Simulation summary

HfO2 [Pca21], C on O's site, on the O site with 4 Hf neighbours at a mean 2.18 Å, net spin 0 μB at charge +6 and 1 μB at charge +5, in a metastable form at charge +5
functional: DFT (r2SCAN)
remark: it has rearranged away from the named sites; one charge is never the lowest (negative U); an unsure charge correction; a lower structure may be missing; such barriers missed their lab check, and real ones can be far lower
classical hole capture barrier at charge +5 from the configuration coordinate diagram: 1.03 eV

GaN, phosphorus-calcium pair (P_N–Ca_Ga), net spin 1 μB at charge +2 and 0 μB at charge +1, in a metastable form at charge +1
functional: HISS
remark: it has rearranged away from the named sites; one charge is never the lowest (negative U); from an extrapolated curve; such barriers missed their lab check, and real ones can be far lower
classical hole capture barrier at charge +1 from the configuration coordinate diagram: 0.03 eV